Task: estimate the r²SCAN result for Y2Zn2TaN5 [Cm].
Answer: density 6.91 g/cm³, energy above competing phases 51 meV/atom and cohesive energy 5.46 eV/atom

Task: estimate the r2SCAN+U result for CuTiO3 [P-1].
Answer: density 5.01 g/cm³ and energy above competing phases 55 meV/atom

Q: What does r²SCAN give for ordered AlAs0.5P0.5 [P-4m2]?
A: The density is 3.06 g/cm³, the energy above competing phases is 7 meV/atom and the cohesive energy is 4.04 eV/atom.

Q: What does r²SCAN give for In2MoO6 [P21/c] (no spin)?
A: The density is 5.53 g/cm³ and the cohesive energy is 4.97 eV/atom.